Simulation summary

clean molybdenum (110) surface, reaction [C4H9O3P]H* + Ru(EtCp)2 → [C4H9O3P]Ru(EtCp)* + EtCpH (Ru(EtCp)2 = bis(ethylcyclopentadienyl)ruthenium) at a full inhibitor layer of butylphosphonic acid (bound by BuPO3H2 → PC4H10O3* + ½ H2; 5.9 per nm²), cell footprint 1.54 nm², gas pressure set to 10 Pa / transition-state theory on r²SCAN+rVV10 (remark: not checked against measurements; a structure isn't fully relaxed; from a constrained structure, not a true saddle; with estimated vibrations) / Arrhenius activation energy at 250 °C, relative to the adsorbed state 8.05 eV / log₁₀ of the Arrhenius prefactor for the surface reaction starting from the adsorbed state, in s⁻¹, at 250 °C 12.9 / log k (base 10, k in s⁻¹) for the surface reaction from the adsorbed state at 250 °C -64.6 / log10 of the reactive sticking probability at 250 °C -78.6
gas-phase reaction [Ge(NMe2)2]2 → 2 Ge(NMe2)2 / a collision-limit estimate on CCSD(T)//PBE0-D3(BJ) (remark: not checked against measurements) / log10 of an upper bound on the high-pressure rate constant in s⁻¹ at 200 °C 10.3 / log10 of an upper bound on the high-pressure rate constant in s⁻¹ at 300 °C 11.9 / log10 of an upper bound on the high-pressure rate constant in s⁻¹ at 400 °C 13.1
aqueous-phase reaction between HCl and W(O)₂(OH)(OW(O)₂(OH)) producing W(O)₂Cl(OH) and W(O)₂(OH)₂, non-ionized species at 1 mol·L⁻¹ in pure water, solvent not modeled explicitly / ωB97M-V/SMD//B3LYP-D4 (remark: checked against only a few measurements) / Gibbs free energy change for the reaction at 25 °C -2.6 kJ mol⁻¹ / electronic energy difference ΔE_el (products minus reactants) 0.7 kJ mol⁻¹
K adsorbed on free-standing monolayer 1T-HfS₂ / dielectric-dependent range-separated hybrid r²SCAN / favoured charge state q for E_F in the middle of the gap 1 e / highest accessible stable charge state q 1 e / smallest stable q (signed) 0.00 e